DFT results

When the reaction AsH2* + H* → AsH* + H2(g) (elimination from an adsorbed fragment; the group's H leaves with the other site's H) at two neighbouring rebonded atoms at a step's foot (Si-AsH2 and Si-H) on otherwise H-covered Si(001)-2×1 with rebonded SB steps (4.73 nm² cell) is calculated with r2SCAN+rVV10 (remark: not checked against measurements; a spin crossing wasn't calculated; the path's product lies well above the lowest), the reverse barrier from the adsorbed products is 0.09 eV.

We ran HSE06 + Boltzmann transport with a constant mean free path on SrCu2Ga in R-3m (r2SCAN structure) (remark: not checked against measurements) and found that its three-axis average of the transverse orbital MR at a field-mean free path product of 100 T nm is 1.5 %, its three-axis average of the transverse orbital MR at a field-mean free path product of 1000 T nm is 36 %, its ordinary (orbital) longitudinal magnetoresistance averaged over three axes at a field–mean-free-path product of 100 T nm is 1.0 % and its ordinary (orbital) longitudinal magnetoresistance averaged over three axes at a field–mean-free-path product of 1000 T nm is 18 %.

We ran HSE06+D3(BJ)//r2SCAN+rVV10 on Pd_4/h-BN monolayer (no reaction with the surface) (remark: the same calculation in r2SCAN+rVV10 missed its lab check; the program warned about an electronic state) and found that its energy of the heaped or upright form less the flat-lying form is -1.36 eV.

We ran PBE0-D3(BJ)/SMD//B3LYP-D4 on Si–N bond cleavage by aqueous HF2⁻ in the silicon nitride cluster model Si(NH2)3-NHSiH3 (3 extra explicit H2O, [etchant] = 1 M, associative pathway) (remark: this method missed its lab check; the change with temperature is unreliable; probably overstates the barrier, as another protonated group would leave first; ωB97M-V's Si-N barriers are far below those from measured etch rates) and found that its log₁₀(k_TST/s⁻¹) per bond (80 °C, [etchant] = 1 M) is 4.3.

We ran r2SCAN+rVV10 on bis(2,4-dimethylpentadienyl)ruthenium adsorbed on β-Si3N4(0001) slab carrying 6.0 OH and 6.0 NH surface groups per nm² (slab cell with a surface area of 1.50 nm²) (remark: not checked against measurements; the slab has a lower form) and found that its molecular ΔE_ads (negative for binding) is -0.90 eV.

When an extra Be atom in amorphous Al2O3 (charge +2, mean over cells) is calculated with r2SCAN (remark: not checked against measurements; a learned potential made the glass), the energy barrier to migrate 10 Å from the most stable site is 2.56 eV.

When initially bare Al(110), after adsorbing 13.3 H per nm² (0.90 nm² cell) is calculated with r2SCAN+rVV10 (remark: a rebuilt layer, which a real surface needn't reach; this method missed its lab check on level shifts), the Φ is 4.53 eV and the work function change relative to the unmodified surface is 0.36 eV.

When Sr-doped polar orthorhombic HfO2 (Pca2₁) with Sr on 6.25% of cation sites and charge-compensating vacancies on 3.12% of O sites ((001) epitaxial film, +2% biaxial strain, alloy modeled by one Hf30Sr2O62 SQS) is calculated with r2SCAN (remark: not checked against measurements), the a-axis length is 5.379 Å, the lattice constant b is 5.136 Å and the cell length c is 5.056 Å.

When the aqueous cleavage of the Al-O bond of Al(OH)2(H2O)-OSi(OH)3 (a cluster model of a silicate of Al) by oxalic acid (with 3 extra explicit water molecules and 1 M etchant, route where the new group first attaches to the metal) is calculated with B3LYP-D4/C-PCM (remark: this method missed its lab check; the metal has fewer neighbors than in many solids, so may react far more easily than its film; the metal may hold too few waters; ωB97M-V's barriers on metals are below measured ones; forms with a further bridge, which can be much lower, were left out), the Gibbs free energy increase at 25 °C between the two points that define the ωB97M-V barrier is 60.3 kJ/mol.

When the etch step (*Ge)3GeH + H2O(g) + NH3(g) → (*Ge)3Ge(OH) + H2(g) + NH3(g) (H2O replacing H, with NH3 as the proton's relay) on slab of Ge(111) whose top-layer atoms are each capped with one H (1.25 nm² slab model) is calculated with HSE06-D3(BJ)//r2SCAN+rVV10 with a ωB97M-V cluster correction (remark: not checked against measurements), the E(slab with both reactants co-adsorbed) − E(slab) − ΣE(isolated molecules) is -0.53 eV, the ΣE(isolated products) − ΣE(isolated reactants) is 0.06 eV, the reaction energy ΔE_r (free reactants to adsorbed products, desorption excluded) is -0.23 eV and the ΔE for desorbing both volatile reaction products is 0.29 eV.

We ran optB88-vdW//rev-vdW-DF2 on the surface reaction Al(CH3CH(CH2)CH3)(CH3O)(ads) → Al(CH3O)(ads) + CH3CH(CH2)CH3(ads) on the Al termination of Al3Ta(110) (remark: the same calculation in rev-vdW-DF2 missed its lab check; no saddle, and the path may rise further) and found that its top of the proposed energy profile, referenced to the adsorbed reactant is 1.10 eV.

We ran HSE06 ΔSCF on r2SCAN+rVV10 geometries on a Si atom (in C3H9Si; bonded to 3 C, and to O of the surface) of the adsorbed product of the step O-H* + SiMe3(NMe2) → O-SiMe3* + HNMe2 on hydroxylated α-quartz SiO2(0001) (9.7 geminal OH/nm²) (coverage 0.70 × 10¹⁴ cm⁻²) (remark: not checked against measurements; the product may have lower forms) and found that its Si 2p3/2 binding energy shift with respect to Si bound to one N and 3 C in gaseous (dimethylamino)trimethylsilane is 0.71 eV.

We ran RPBE + defect scattering theory on substitutional Si on the Sc site (SiSc) in scandium trialuminide (Al3Sc) in Pm-3m (remark: not checked against measurements) and found that its residual resistivity increase per at.% of defects, dilute limit is 10.6 μΩ cm per at.%.

When fluorine incorporated in place of oxygen in an amorphous oxide of In, Ga and Zn in the atomic ratio 2:3:1 (O site, d(O–Ga) = 1.84, 1.85 Å and d(O–In) = 2.16 Å in the pristine structure, E_F = E_CBM, chemical potentials from ½F2 and ½O2) is calculated with r2SCAN (remark: a learned potential made the glass; not checked against measurements; one site in one model), the energy of formation for charge state +1 is -0.28 eV.

We ran PBE0-D3(BJ)//ωB97X-D3(BJ) on the gas-phase ion-pair process e⁻ + RhO(OH) → RhO⁺ + OH⁻ + e⁻ (remark: not checked against measurements) and found that its reaction threshold energy from thermochemistry at 0 K is 10.19 eV.

When the dissociation of adsorbed CH3C(O)CHC(CH2)O into adsorbed CH2C(O)CHC(CH2)O and H on Ni(111) is calculated with optB88-vdW//rev-vdW-DF2 (remark: not checked against measurements), the ΔE_r (each adsorbed species calculated separately) is 0.06 eV.

We ran LAK + Landauer transport on the asymmetric (0 1 -3)/(0 2 -1) GB with 44° misorientation in MnP-type NiSi (remark: the same calculation in r2SCAN missed its lab check on pure metals' clean boundaries; may not be converged) and found that its areal resistance is 2.07 fΩ m², its electron reflection coefficient R (mean), (0 1 -3) side incidence is 50.7 %, its electron reflection coefficient R (mean), (0 2 -1) side incidence is 55.4 % and its G/A (Landauer) is 0.2555 ×10¹⁵ S/m².

When gaseous Co(CO)(NO)(NCMe) (name: (acetonitrile)(carbonyl)(nitrosyl)cobalt) is calculated with ωB97M-V//ωB97X-D3(BJ) (remark: spin-contaminated; the ion is at best metastable), the Co 3d weight in the excess-electron MO of the relaxed anion is 65 %, the C 2p weight in the excess-electron MO of the relaxed anion is 17 %, the N 2p weight in the excess-electron MO of the relaxed anion is 7 %, the contribution from outside the free atoms' occupied shells to the extra electron's orbital in the optimised anion is 6 % and the r.m.s. radius of the attached electron's orbital in the geometry-optimised anion is 1.6 Å.

We ran scalar-relativistic r2SCAN on the Sb + Os system (two neutral atoms in free space) (lowest electronic state found, classical scattering, repulsive part of the potential, Os projectile on a stationary Sb target, lab-frame energy) (remark: not checked against measurements) and found that its nuclear stopping power per unit atomic number density at 256 eV is 690 eV Å², its nuclear stopping power per unit atomic number density at 769 eV is 1360 eV Å², its nuclear stopping power per unit atomic number density at 2562 eV is 2610 eV Å² and its nuclear stopping power per unit atomic number density at 7687 eV is 4410 eV Å².

We ran r2SCAN on substitutional Y on the Sn site (YSn) in rutile tin dioxide (charge -1, atom: Sn with 6 O at 2.02 to 2.08 Å, 3.2 Å from the defect) and found that its net Bader charge on Sn in the ground state is 2.58 e and its change in Sn Bader charge relative to the perfect crystal is 0.00 e.

When CF2 on hydroxylated β-Ga2O3(010) with 5.8 μ1-OH and 5.8 bridging OH per nm² (coverage 0.73 per nm², reacted: CHOF2 (with OH from the surface, on Ga)) is calculated with HSE06-D3//r2SCAN+rVV10 (remark: not checked against measurements; other products may be lower), the reactive adsorption energy relative to the gas-phase molecule (negative = exothermic) is -1.95 eV.

We ran HSE06 on an O vacancy near the interface of Si4O5N2 on Si(001) (0.3 Å into the amorphous Si4O5N2 from interface 1, total charge 0, reaction: Si-Si + H2 → Si-H + H-Si) (remark: one path at one site in one model; not checked against measurements) and found that its ΔE_IS vs. neutral site + H2(g) is 0.58 eV, its apparent reaction barrier measured from the isolated neutral site and gaseous H2 is 2.02 eV and its final-state energy relative to the isolated neutral site and gas-phase H2 is -0.27 eV.

When F on O's site next to a vacancy of O in monoclinic ZrO2 in P21/c (in its lowest form at each charge) is calculated with HSE06 (remark: not checked against measurements), the minimum principal component of the elastic dipole tensor, charge state +1, Fermi level at the valence band maximum (positive for expansion) is -3.8 eV, the middle eigenvalue of the elastic dipole tensor, charge state +1, E_F at the valence band maximum (positive for lattice expansion) is 1.5 eV and the largest principal elastic dipole component, q = +1, Fermi level referenced to and set at the VBM (positive sign for lattice dilation) is 2.7 eV.

We ran rev-vdW-DF2 on I atom transfer from adsorbed AlFI3 to the Al-terminated Al3Ti(110) surface, leaving AlFI2* and found that its Al-I bond length in the transition state (breaking bond) is 2.73 Å, its rigid-slab imaginary frequency at the first-order saddle point, given as a positive number is 58 cm^-1, its net Bader charge on the adsorbate in the activated complex is -0.97 e and its ZPVE correction to the forward barrier height is -0.02 eV.

When an N vacancy near the interface of pseudomorphic Al0.25Ga0.75N on GaN(0001) (6.2 Å into the GaN from interface 2, the N face, (000-1), of GaN against Al0.25Ga0.75N, at a site bonded to 4 Ga) is calculated with TASK (remark: one site in one model; one charge is only metastable; the same calculation in HSE06 missed its lab check), the thermodynamic charge-state transition energy (+3/+1) from the valence band top of GaN is -0.03 eV and the thermodynamic charge-state transition energy (+2/+1) from the valence band top of GaN is -0.12 eV.

We ran HSE06+rVV10 on r2SCAN+rVV10 geometries on single Ru atom on free-standing monolayer 1H-WSe2 with a single W vacancy (remark: the same calculation in r2SCAN+rVV10 missed its lab check) and found that its binding strength at the deepest site, measured from the isolated atom (positive if bound) is 10.40 eV and its relative energy of the deepest site (zero: adatom on pristine sheet) is -8.46 eV.

When a Si atom (bonded to 3 H, and to 2 Ni of the surface; one of 2 alike) of intact adsorbed Si2H6 on pristine NiAl (110) facet (coverage 1.08 × 10¹⁴ cm⁻²) is calculated with RPBE ΔSCF on r2SCAN+rVV10 geometries (remark: its lab check passed, but had no case like this; partly dissociated, with a bond stretched by over 18%), the binding energy of the Si 2p3/2 photoemission line (zero at the Fermi level, calibrated using one measured line) is 99.90 eV.

When the gas-phase dissociative ionization e⁻ + GeF4(thf) → GeF3(thf) + F⁺ + 2 e⁻ (thf: tetrahydrofuran) is calculated with ωB97M-V//ωB97X-D3(BJ) (remark: not checked against measurements), the reaction threshold energy from thermochemistry at 0 K is 22.67 eV.

When the CH3CFCH3⁺ + F dissociation pathway of isolated CH3CF2CH3⁺ (parent molecule: 2,2-difluoropropane) is calculated with ωB97M-V//ωB97X-D3(BJ) (remark: not checked against measurements), the dissociation energy D_0 is 1.13 eV.

We ran ωB97X-D3(BJ) on TiBr4 + SiH(CH3)3 → TiHBr3 + SiBr(CH3)3 (gas-phase ligand exchange) and found that its ΔS_r(T = 298 K, P = 1 bar) is 19.6 J/(mol K) and its ΔZPE of reaction is -3.7 kJ/mol.

We ran RPBE//r2SCAN+rVV10 on the removal of one surface atom as Cu(g) on initially bare Cu(100), after adsorbing 1.0 Cl per nm² (1.01 nm² cell) (remark: not checked against measurements; an upper bound) and found that its lowest removal energy found among the sites, with any ligands supplied by the surface is 3.23 eV.

We ran ωB97M-V/SMD//B3LYP-D4 with no outer waters on [Au(S2O3)2]3- in aqueous media (linear, singlet, ligand bound by 2 S; ligand, in any protonation state: thiosulfate) and found that its partial charge on Au from IAO population analysis is 0.30 e and its mean IAO partial charge per coordinated S2O3 is -1.65 e.